Simulation summary

Crystal, Case, Functional, Remark, Result
HCOOH* → COOH* + H* on Ru(10-15) precovered with 5.9 C₂H₅/nm², supercell area of 1.35 nm², optB88-vdW//rev-vdW-DF2, "the same calculation in rev-vdW-DF2 missed its lab check on clean surfaces' barriers; the layer rearranges into a lower form than its reference; the layer rearranges into a higher form than its reference, and a lower one may exist; the layer has a lower arrangement that the search missed; the search may have missed a lower arrangement of the layer", reverse activation barrier from the separately adsorbed products 1.46 eV
decomposition of AlH(CH₃)₂* to AlH(CH₃)* + CH₃* on the (110) face of IrAl terminated by both aluminum and iridium and carrying 3.9 Al adatoms per square nanometer, supercell area of 1.02 nm², RPBE//rev-vdW-DF2, an adsorbed state may be short-lived; the saddle is mainly another motion than the bond's breaking, reverse activation barrier from the separately adsorbed products 1.78 eV
Si₂H₆* → 2 SiH₃* on N(CH₃)₂-precovered Mo(321) (3.6 N(CH₃)₂/nm²), supercell area of 1.11 nm², RPBE//rev-vdW-DF2, "an adsorbed state may be short-lived; the layer rearranges into a higher form than its reference, and a lower one may exist; getting through the layer probably has a higher barrier; only an estimate, as no saddle converged", reverse activation barrier from the separately adsorbed products 3.25 eV
dissociation of adsorbed SiH₂I₂ into adsorbed SiHI₂ and H on Ni/Si-terminated NiSi(111) with 6.9 preadsorbed Cl atoms per nm², supercell area of 1.16 nm², r2SCAN+rVV10//rev-vdW-DF2, "the same calculation in rev-vdW-DF2 missed its lab check on clean surfaces' barriers; the layer rearranges into a higher form than its reference, and a lower one may exist", reverse activation barrier from the separately adsorbed products 0.73 eV
the reaction SiH2Cl2* → SiH2Cl* + Cl* on Si-terminated MnP-type RhSi(011) (axes b < a < c) precovered with 12.6 Si per nm², 1.58 nm² cell, rev-vdW-DF2, this method missed its lab check on clean surfaces' barriers; the surface itself rearranges; the search may have missed a lower arrangement of the layer, reverse activation barrier from the separately adsorbed products 1.32 eV
SiH₃Cl* → SiH₂Cl* + H* on Co/Si-terminated CoSi(100) with 1.9 Cp/nm² preadsorbed, supercell area of 1.56 nm², optB88-vdW//rev-vdW-DF2, the same calculation in rev-vdW-DF2 missed its lab check on clean surfaces' barriers, reverse activation barrier from the separately adsorbed products 0.50 eV; apparent activation energy relative to the gas-phase reactant -1.15 eV
surface reaction SiH₄* → SiH₃* + H* on silicon-terminated NiSi₂(111) precovered with 1.7 PF₃/nm², supercell area of 1.15 nm², optB88-vdW//rev-vdW-DF2, the same calculation in rev-vdW-DF2 missed its lab check on clean surfaces' barriers; an adsorbed state may be short-lived, reverse activation barrier from the separately adsorbed products 1.59 eV
reaction SiH3Cl* → SiH3* + Cl* on Si-terminated PtSi(011) (axes b < a < c) precovered with 3.8 CH3 per nm², supercell area of 1.58 nm², RPBE//rev-vdW-DF2, -, "reverse activation barrier from the separately adsorbed products 2.17 eV; apparent activation energy relative to the gas-phase reactant 1.07 eV; transition-state destabilisation relative to the clean surface, both energies referenced to the gas (positive = less stable) 0.18 eV"